Calculated properties

Task: estimate the r2SCAN, from the Fermi surface result for Sc3Sb2Se in No. 71.
Answer: average unscreened plasma frequency 3.63 eV

Q: What does r2SCAN+rVV10 give for B20 RuGe in No. 198?
A: The κ_L along the highest-κ direction at room temperature (r2SCAN, BTE) is 9.19 W/mK.

Task: estimate the Boltzmann equation in r2SCAN result for Ga2AlN3 in No. 44.
Answer: off-diagonal share of the lattice thermal conductivity at room temperature from r2SCAN Boltzmann transport 0.07 %, max-to-min anisotropy ratio of the phonon thermal conductivity at room temperature from r²SCAN BTE calculations 1.31, minimum principal component of κ_ph(300 K) from the BTE at the r²SCAN level 114.22 W/mK, mean relative spectral width of the phonon modes at room temperature from Boltzmann transport theory at the r²SCAN level 0.33 %, mean κ_lat at room temperature obtained by solving the phonon Boltzmann equation with r2SCAN force constants 126.99 W/mK and r2SCAN orientationally averaged lattice thermal conductivity κ_lat for 20 nm grains at room temperature 13.55 W/mK

As measured, Cu2ZnSiS4 (Pmn21) has a band gap of 2.97 eV (wurtz-stannite, 300 K, indirect).
Task: estimate the DD-RSH-CAM with spin-orbit coupling result for wurtz-stannite Cu2ZnSiS4.
Answer: calculated band gap E_g 3.3 eV

Q: What does r2SCAN meta-GGA give for Ti4GaC2 in No. 63?
A: The ρ(300 K) is 32 micro-ohm cm.

Task: estimate the r2SCAN meta-GGA result for the (121) surface plane of MgCdGe2P4 in No. 82.
Answer: surface energy σ 0.9 J/m2

Task: estimate the r2SCAN meta-GGA result for HfCo3Al2 in No. 164.
Answer: maximum magnetic moment on an individual atom 1.07 μ_B, magnetization 0.00 T, magnitude of the spin polarization at the Fermi level 0.00 % and E(lowest non-FM order) − E(FM) -31 meV per magnetic atom

Q: What does HSE06 hybrid DFT give for Ca3In2O6 in No. 55?
A: The calculated band gap E_g is 3.9 eV.

Task: estimate the r2SCAN meta-GGA result for NaSrZrSbO6 in F-43m.
Answer: bulk elastic modulus 174 GPa

Q: What does derived from AMSET without the carriers' screening of phonons (r2SCAN's bands fitted to HSE06's, with spin-orbit coupling), and from the phonons' Boltzmann equation (r2SCAN) give for Zn3MoN4 in No. 31?
A: The maximum p-type thermoelectric figure of merit at 900 K (κ_L scaled from 300 K) is 0.036.

Q: What does r2SCAN meta-GGA give for Pd2InO4 in I41/a?
A: The MFP below which phonons contribute 50% of κ_lat at room temperature (r²SCAN, BTE) is 21.7 nm and the four-phonon scattering fraction for heat-carrying modes at room temperature from the Boltzmann transport equation with r2SCAN is 10.2 %.

Q: What does r2SCAN meta-GGA give for MnAl2Si in No. 102?
A: The net spin moment is 0.0 Bohr magnetons per atom.